Calculated properties

orthorhombic B1 Cu1 Pd2 (Cmcm, orthorhombic) by r2SCAN meta-GGA → cell volume per atom 12.2 A^3/atom
rhombohedral Cu7 Ga1 La6 O14 (R-3, rhombohedral) by r2SCANh → total magnetic moment per atom 0.00 μB per atom
triclinic Bi7 O48 Pd1 Pt1 Sc7 Sr16 (P-1, triclinic) by r2SCANh → calculated band gap with SOC 1.41 eV, density ρ 6.54 g cm⁻³, energy relative to competing phases 5 meV per atom
rhombohedral Ba1 Bi3 K3 S8 Sr1 (R-3m, rhombohedral) by DD-RSH-CAM with spin-orbit coupling → calculated E_g 2.24 eV
Sc4TaN5 (Immm) by r2SCAN meta-GGA → heat of formation -2.03 eV/atom
cubic ordered Cd0.25Zn0.75Te (P-43m, cubic), neutral vacant Te site, Te-rich by r2SCAN+rVV10 → defect formation enthalpy ΔH_f 3.05 eV
monoclinic Hf3 N6 Sc2 (C2/m, monoclinic) by HSE06 hybrid DFT → calculated E_g 1.41 eV
tetragonal Cd3 Cs2 S4 (P4_2/mcm, tetragonal) by r2SCAN+rVV10 → heat of formation -1.02 eV/atom
Ca3Sc2Ge3O12 (Ia-3d) by HSE06 hybrid DFT → calculated E_g 5.50 eV
tetragonal Cs1 Ni1 O2 (I-42d, tetragonal) by r2SCAN+U → total magnetic moment per atom 0.00 μB per atom
tetragonal Ba2 N4 Nb7 O6 (I4/mmm, tetragonal), (001) surface by r2SCAN meta-GGA → work function φ 1.26 eV
CoTaN2 (R-3m) by r2SCAN meta-GGA → maximum local moment m_max 1.88 μB, μ_0M_s 0.48 T, absolute DOS spin polarization at E_F 62 %, FM stabilisation energy against the most favourable competing order 21 meV per magnetic atom
Co3(BO3)2 kotoite by r2SCAN+U → density ρ 4.66 g cm⁻³, energy relative to competing phases 9 meV per atom
hexagonal Ca2 Os3 Rh1 (P6_3/mmc, hexagonal) by r2SCAN meta-GGA → density ρ 11.77 g cm⁻³, energy relative to competing phases 84 meV per atom, crystal binding energy relative to isolated atoms 5.71 eV/atom, Fermi-level density of states 0.86 per eV per atom
trigonal Sc1 Te2 (P-3m1, trigonal) by r2SCAN+D4 → total magnetic moment per atom 0.00 μB per atom
orthorhombic Bi1 Ca2 O6 V1 (Cmc2_1, orthorhombic) by r2SCAN meta-GGA → K_0 69 GPa